First-principles data

With r2SCAN+rVV10, we obtain for the (1 1 1) face of cubic Pd [#225] (17.9 Å thin film) (remark: doubtful: it includes the strain energy of another functional's geometry) a surface energy of 1.85 J/m². As measured, Pd (fcc, Fm-3m) has a mean surface energy of 2.1 J/m².
With HSEsol, we obtain for the (1 0 0) face of tetragonal Sc4AsTe3 [#139] (14.2 Å thin film) a work function of 3.21 eV.
With r²SCAN, we obtain for WPtAu [P4/nmm] an energy of formation of -0.12 eV per atom.
With r²SCAN, we obtain for neutral interstitial Nb in tetragonal NbTaY2Si2 [#115] (relative to the pure elements, supercell of 24 atoms) a defect formation energy of 4.35 eV.
With HSE03, we obtain for the (1 0 1) face of tetragonal Pb2SSe [#129] (12.3 Å thin film) an ionization potential of 4.81 eV.
With optPBE-vdW, we obtain for a neutral missing Si atom (next to 1 Ge, 4 Mo, 4 Si and 1 W) in tetragonal MoWGeSi3 [#123] (relative to the pure elements, supercell of 48 atoms) (remark: doubtful: it includes the strain energy of another functional's geometry) a defect formation energy of 2.07 eV.
With DFT-LDA, we obtain for tetragonal GaHgZnNaO4 [#82] a hole mass (harmonic mean over directions) of 0.481 m_e and an energy of mixing from NaHg2GaO4 and NaZn2GaO4 in the I-42m structure of -16.64 meV/atom.
Calculations on the (11-20) face of rhombohedral Co4Rh3 [#166] (6.5 Å thin film) with r2SCAN+rVV10 yield a net moment of 1.51 μB per atom.
Calculations on hexagonal Co6BSiGe [#174] with DFT-LDA yield a volume of 9.8 Å³ per atom.
Calculations on Pd2TeSe2S [P21] with HSE yield a calculated band gap of 0.00 eV.
With r²SCAN, we obtain for the (11-20) surface of KRhTe2 [R3m] (8.2 Å film) a calculated band gap of 0.38 eV.
With DFT-LDA, we obtain for a Fe substitutional on In in rock salt InP [#225] (12.5% Fe substitution) a density of states within about 0.4 eV of the Fermi level of 0.651 states/eV per atom, a spin polarisation near the Fermi level of -22.08 %, a net spin moment of the cell of 2.72 μB and a largest spin moment on one atom of 2.450 μB.
Calculations on the (100) surface of SnGe2 [I-4m2] (8.4 Å film, hydrogen-capped) with HSE12+SOC yield a calculated smallest direct gap of 1.263 eV.
Calculations on Ga substituting for Cd in CdSnZn2Te4 [I-4] (1 in 4) with GGA-PBEsol (remark: doubtful) yield a net spin moment of the cell of 0.499 μB and a largest spin moment on one atom of 0.110 μB.
With GGA-PBEsol, we obtain for the (1 0 1) face of tetragonal FeCo2 [#140] (5.1 Å thin film) a work function of 4.50 eV.
Calculations on a Bi substitutional on Cu in stannite HgCu2SiTe4 [#121] (on 1 of 8 sublattice sites) with HSE (remark: doubtful) yield a substitution energy of 3.05 eV.